Computed values

r2SCAN+rVV10 run on HfCrAlC (P-6m2, no. 187), neutral interstitial Al, 32-site supercell, all Δμ = 0 relative to the elemental phases (remark: doubtful: it includes the strain energy of another functional's geometry) finished: formation energy = 0.8 eV
MS0 run on Pt4InP (P4/mmm, no. 123), neutral In-site vacancy, 24-site supercell, all Δμ = 0 relative to the elemental phases (remark: doubtful: it includes the strain energy of another functional's geometry) finished: formation energy = 4.0 eV
BEEF-vdW run on Zr2TiS6 (P-3m1, no. 164), neutral Zr-site vacancy, 36-site supercell, all Δμ = 0 relative to the elemental phases (remark: doubtful: it includes the strain energy of another functional's geometry) finished: formation energy = 8.8 eV
hybrid DFT (HSE06) run on La2InGe (Amm2, no. 38), neutral La-site vacancy (next to 4 Ge and 3 In), 28-site supercell, all Δμ = 0 relative to the elemental phases (remark: doubtful: it includes the strain energy of another functional's geometry) finished: formation energy = 3.1 eV
DFT-PBEsol run on Zr3NbAl2C2 (P3m1, no. 156), neutral Al-site vacancy (next to 6 Al, 3 Nb and 3 Zr), 32-site supercell, all Δμ = 0 relative to the elemental phases finished: formation energy = 3.1 eV
DFT-PBEsol run on BaAuAgGe2 (I-4m2), neutral Au interstitial, 25-atom cell, from the pure elements finished: formation energy = 1.7 eV
r2SCAN+rVV10 run on TiMo2Se6 (P3m1, no. 156), neutral Se-site vacancy (site 3 of 6), 36-site supercell, all Δμ = 0 relative to the elemental phases finished: formation energy = 3.4 eV
AM05 run on CuFe2S3 (Pnma), neutral Cu vacancy, 24-atom cell, from the pure elements (remark: doubtful: it includes the strain energy of another functional's geometry) finished: formation energy = 0.7 eV